1. SnSi$_2$ in I4/mmm, #139: PBEsol crystal density 5.138 g cm⁻³, ⟨d$_{NN}$⟩ 2.670 Å, a 3.334 Å, minimum nearest-neighbour distance for Sn 2.980 Å
2. Al$_2$B$_2$N$_3$Sb in Amm2, #38: PBEsol crystal density 3.493 g cm⁻³, ⟨d$_{NN}$⟩ 1.662 Å, a 2.908 Å, b-axis lattice constant 7.669 Å, lattice constant c 10.21 Å, mean distance between the antimony site and the 2 closest atoms 2.487 Å
3. α-tin monoxide, input structure: Cmce, No. 64: rev-vdW-DF2 crystal density 6.244 g cm⁻³, ⟨d$_{NN}$⟩ 2.246 Å, a 3.846 Å, lattice constant c 4.845 Å, minimum nearest-neighbour distance for Sn 2.246 Å [measured: density = 6.45 g/cm³ (tP4), a = 3.802, c = 4.836 Å (litharge type (B10), 299 K)]
4. HfNiGeSi in Pm, #6: PBEsol crystal density 9.188 g cm⁻³, ⟨d$_{NN}$⟩ 2.451 Å, a 6.071 Å, b-axis lattice constant 3.003 Å, lattice constant c 6.701 Å, angle β between the conventional lattice vectors a and c 90.75 degrees
5. SnZnTe$_2$ in Pmn2$_1$, #31: rev-vdW-DF2 crystal density 5.550 g cm⁻³, ⟨d$_{NN}$⟩ 2.712 Å, a 4.341 Å, b-axis lattice constant 4.774 Å, lattice constant c 12.68 Å, mean distance between the tin site and the 3 closest atoms 3.014 Å
6. Sr$_6$SiN$_2$S in P4/mmm, #123: PBEsol crystal density 3.962 g cm⁻³, ⟨d$_{NN}$⟩ 2.714 Å, a 5.032 Å, lattice constant c 10.16 Å, mean distance between the silicon site and the 12 closest atoms 3.496 Å
7. ordered Sn$_{0.5}$Ge$_{0.5}$Se in Pmn2$_1$, #31: rev-vdW-DF2 crystal density 5.721 g cm⁻³, ⟨d$_{NN}$⟩ 2.688 Å, a 4.031 Å, b-axis lattice constant 11.28 Å, lattice constant c 4.458 Å, mean distance between the selenium site and the 3 closest atoms 2.710 Å
8. TiTa in R$\bar{3}$m, #166: PBEsol crystal density 10.88 g cm⁻³, ⟨d$_{NN}$⟩ 2.910 Å, a 2.915 Å, lattice constant c 14.24 Å, minimum nearest-neighbour distance for Ti 2.910 Å